When substitutional rhenium on the silicon site (Re_Si) in quartz (SiO₂) (P3₂21, No. 154) (charge-state-specific ground-state geometry) is calculated with r2SCAN (remark: the supercell may bias an open shell's anisotropy; not checked against measurements), the lowest principal value of the elastic dipole tensor for q = +2, E_F = E_VBM (positive = expansive) is -2.3 eV, the elastic dipole tensor, middle principal component, q = +2, E_F at VBM, positive if the defect expands the lattice is -1.3 eV and the P_max(q = +2, E_F = E_VBM), largest eigenvalue of the elastic dipole tensor (positive = expansion) is 4.7 eV.
We ran r2SCAN on a ruthenium interstitial (Ruᵢ) in orthorhombic HfO₂ (Pca2₁, No. 29) (most stable configuration on the diffusion path) (remark: a rival form or path lies close; not checked against measurements) and found that its relaxation volume for q = +2, E_F at the VBM is 20.8 Å³ and its relaxation volume for q = +2, E_F at the CBM is 24.3 Å³.
We ran PBE0-D3(BJ) on the gas-phase reaction BH2(OiPr) → BH2(OH) + propene (remark: not checked against measurements) and found that its one-step activation enthalpy at 298 K is 241.6 kJ/mol and its entropy change from reactants to transition state at 298 K and 1 bar, one step is 15 J/(mol K).
When the band of the Ge-H stretch of GeH3 bonded to Si (one mode per cell) at the reacting site after the step GeH4(g) → GeH3* + H* (at the two atoms of one dimer (bare Si and bare Si)) on clean Si0.5Ge0.5(001)-2×1 (2.5 nm² surface cell) is calculated with rev-vdW-DF2 (remark: the product may have lower forms), the mean length of the bonds involved in the stretch is 1.543 Å.
When a C atom (bonded to 2 H, C and S) of intact adsorbed EtSH on Ir(111) (clean surface) (0.98 nm⁻² coverage) is calculated with RPBE ΔSCF on r²SCAN+rVV10 geometries (remark: not checked against measurements), the core-level C 1s binding-energy shift (relative to C bonded to 2 H, C and S in gaseous EtSH, after adding the adsorbate-free surface's work function) is -1.22 eV.
When Si dangling bond with two Si and one O back bonds near the Si(001)/Al₂O₃ interface (0.6 Å into the Si from interface 2, the lower (001) face of Si against Al2O3, total charge 0, reaction: Si-H → bare Si + H in a nearby bond) is calculated with r2SCAN (remark: one path at one site in one model; only H's modes are counted; the same calculation in HSE06 missed its lab check), the ZPE correction to E_a,fwd with ordinary hydrogen (protium) is -0.066 eV, the ZPE correction to E_a,fwd with D in place of H is -0.047 eV, the ZPE correction to the reverse activation energy (H) is -0.052 eV, the ZPE(transition state) − ZPE(final state) for deuterium is -0.037 eV, the ZPE(final state) − ZPE(initial state), H isotope is -0.014 eV and the zero-point vibrational energy (ZPVE) correction to the energy of reaction, deuterium case is -0.010 eV.
When rupture of the Ga–As bond of Ga(OH)₂(H₂O)-AsH₂ (a molecular model of GaAs) on attack by acetic acid in water (microsolvated by 3 extra waters, 1 mol/L etchant, metal binds the entering ligand first) is calculated with ωB97M-V/SMD//B3LYP-D4 (remark: this method missed its lab check; includes the metal's uptake of water; the metal may hold too few waters), the complexation free energy at 25 °C (reactant complex minus separated reactants) is -5.5 kJ/mol, the Gibbs energy of the first transition state relative to the separated reactants (3 H transfers, 25 °C) is 88.9 kJ/mol, the Gibbs energy of the first intermediate relative to the separated reactants (with the bond whole and no new group other than water on the metal, 25 °C) is 28.5 kJ/mol, the free energy of the second transition state (Ga–O bond formation and hydrogen transfer) with respect to the isolated reactants at 25 °C is 30.1 kJ/mol, the Gibbs free energy of the second intermediate (bond intact, new non-water ligand on the metal) relative to the separated reactants at 25 °C is 9.1 kJ/mol and the relative Gibbs energy of the post-reaction complex (25 °C, separated reactants as zero) is -3.4 kJ/mol.
When an O atom (bonded to 2 In, 1 Ga and 1 Zn; 2.42 Å from the defect) at interstitial H (charge +1; as a hydroxyl; nearest metals Zn at 2.3 Å, In at 2.5 Å, Zn at 2.6 Å, Ga at 2.6 Å and Zn at 2.8 Å) in non-crystalline InGaZnO₄ is calculated with LAK on r²SCAN geometries (remark: such values missed their lab check; a learned potential made the glass), the oxygen-17 quadrupolar coupling C_Q is -2.12 MHz.
We ran DD-r²SCAN on a hydrogen–carbon defect pair (Hᵢ–C_Si) in β-Si₃N₄ (P6₃/m, No. 176) (spin magnetic moments of 0 and 1 μB in charge states -1 and -2, respectively) (remark: it has rearranged away from the named sites; one charge is never the lowest (negative U)) and found that its ΔQ (-1/-2) is 3.58 amu^½ Å and its maximum ionic displacement between the -1 and -2 charge states is 0.65 Å.
When chemical (antisite) disorder in cubic LiAl (Fd3̄m, No. 227) (long-range order parameter S = 0.00, with 1 fully ordered and 0 fully disordered) is calculated with PBEsol (remark: a cell changed shape, which a film might not allow), the typical Al–Al nearest-neighbor distance is 2.78 Å, the typical interatomic distance from aluminum to the closest lithium atom is 2.78 Å and the typical Li–Li nearest-neighbor distance is 2.78 Å.
We ran LC-ωPBE-D3(BJ)/SMD//B3LYP-D4 with no outer waters on the aqueous conversion of [Ag(C2H4NO2)(H2O)3] (distorted seesaw, singlet, ligand bound by 1 amine N) to [Ag(C2H4NO2)(H2O)2] (T-shaped, singlet, ligand bound by 1 amine N) (balanced by liquid water; ligand, in any protonation state: glycinate) (remark: not checked against measurements) and found that its change in standard Gibbs free energy at 25 °C is -4.4 kJ/mol.
We ran CCSD(T) with measured sublimation enthalpies on the reaction Ru(cymene)(tmm)(g) + 7 N2H4(g) → Ru(s) + 14 HCN(g) + 17 H2(g) (cymene: p-cymene, tmm: trimethylenemethane) and found that its 298 K reaction enthalpy is 10.38 eV.
We ran RPBE ΔSCF on r²SCAN+rVV10 geometries on a surface Ni atom (bonded to H, 6 Al and 4 Ni, and to Si of the adsorbate; level with the adsorbate-free surface's top heavy atom; one of 2 alike) beside intact adsorbed SiH3(NEt2) on clean NiAl(110) (1.08 nm⁻² coverage) (remark: its lab check passed, but had no case like this) and found that its Fermi-referenced Ni 2p3/2 XPS binding energy calibrated to a single measured peak is 853.37 eV and its nickel 2p3/2 core-electron binding energy shift (ΔCEBE) from the same level in the substrate is 0.50 eV.
When ZrO₂ in the polar orthorhombic Pca2_1 structure with Y replacing 12.5% and Ge replacing 6.25% of the cations, charge-balanced by vacancies on 3.12% of the O sites (stress-free, one Zr₂₆Y₄Ge₂O₆₂ SQS, monodomain, 1 = long axis, 3 = polarization direction with fluorite as the nonpolar reference) is calculated with r2SCAN (remark: not checked against measurements; the polar phase is strongly distorted), the elastic constant C11 is 296 GPa, the elastic constant C22 is 359 GPa, the elastic constant C33 is 351 GPa, the elastic constant C23 is 117 GPa, the elastic constant C13 is 95 GPa and the elastic constant C12 is 116 GPa.
Experiment gives GaAs (F-43m) a defect level above the valence band of 0.21 eV (for Ni, acceptor, deep) and a defect level above the valence band of 0.21 eV (for Ni, deep acceptor). When substitutional nickel on the gallium site (Ni_Ga) in zinc-blende GaAs is calculated with r²SCAN with HSE06 band edges (remark: spin-orbit coupling matters here, and is left out; less sure for a partly filled d or f shell; this method missed its lab check), the (0/-) level relative to the valence band maximum is 0.45 eV and the (0/-) level's depth below the conduction band minimum is 0.91 eV.
We ran ωB97M-V//ωB97X-D3(BJ) on the gas-phase reaction WOCl₄ + H₂O₂ → WO(OOH)Cl₃ + HCl and found that its κ_Eck at 100 °C for the highest-lying TS is 1.5, its κ_Eck at 200 °C for the highest-lying TS is 1.3, its κ_Eck at 300 °C for the highest-lying TS is 1.2 and its κ_Eck at 400 °C for the highest-lying TS is 1.1.